the reaction HCOOH* → COOH* + H* on Mo(110) precovered with 10.7 O per nm² (1.12 nm² cell) was studied in rev-vdW-DF2 (remark: this method missed its lab check on clean surfaces' barriers; the layer has a lower arrangement that the search missed; the barrier may be far too high, as the path may not begin at the reactant's lowest pose; counts from the reactant's rearranged layer; the top may be too high, as its layer is in a higher form than the reactant's), where its transition-state destabilization relative to the clean surface, both energies referenced to the gas (positive = less stable) equals 0.87 eV.
Within r2SCAN+rVV10//rev-vdW-DF2, the reaction Ru(tmm)(CO)3* + O* → Ru(tmm)(CO)2* + CO2* on Ru(0001) precovered with 5.0 O per nm² (1.59 nm² cell, tmm: trimethylenemethane) (remark: the same calculation in rev-vdW-DF2 missed its lab check on clean surfaces' barriers; the clean surface's cell may differ in width; the clean surface's value is doubtful) is found to have a transition-state destabilization relative to the clean surface, both energies referenced to the gas (positive = less stable) of 1.34 eV.